Computed values

crystal	symmetry	system	functional	remark	result
Mg2Cd2Se3Te	C2	-	PBEsol	-	hole effective mass mh* harmonically averaged over directions 0.325 m0; Voigt–Reuss–Hill shear modulus 14.35 GPa; VRH-averaged elastic modulus E 39.05 GPa; Poisson's ratio (Voigt–Reuss–Hill average) 0.360; isotropic aggregate VP 3.774 km/s
Mn3FeZn2Al2	Fmmm	-	AM05	-	DOS near EF (about ±0.2 eV) 0.598 states/eV per atom; spin polarization near the Fermi level -39.92 %; maximum local spin moment 2.537 μB
Pt7Ni	Fm-3m	uniaxially strained by -3% along [111], zero transverse strain	EAM (force field)	-	strain energy Es 17.66 meV per atom; uniaxial stress (+ tensile, − compressive) -13.28 GPa
carbon dioxide	Pbcn	under an applied pressure of 1.5 GPa	evGW0@r2SCAN	-	theoretical bandgap energy 11.02 eV
SrMg5Bi4	P-3m1	-	vdW-DF-cx	doubtful: it includes the strain energy of another functional's geometry	E_form -0.45 eV atom⁻¹
InSeF	C2/m	-	rev-vdW-DF2	-	bulk modulus B0 27 GPa
Rb2TlAs	Amm2	-	HSE06	-	theoretical bandgap energy 0.67 eV
GeSn3S7Se	R3m	using the HfSn3S7Se cell parameters	r²SCAN	doubtful	hole effective mass mh* harmonically averaged over directions 0.946 m0